Calculated properties

r2SCAN on HSE06 geometries predicts that a technetium dopant on a magnesium site in rock-salt MgO (charge +1, spin 1, about D4h symmetry, nucleus: O with 1 Tc at 2.05 Å and 5 Mg at 2.14 to 2.19 Å, 2.05 Å from the atom with the most spin, mean of 2 alike) (remark: in a test radical the isotropic part was over 25% off the all-electron value) has an a_iso(¹⁷O) of -6.95 MHz and a ¹⁷O anisotropic HFCC A_aniso (A∥ = A_iso + 2A_aniso) of 3.94 MHz.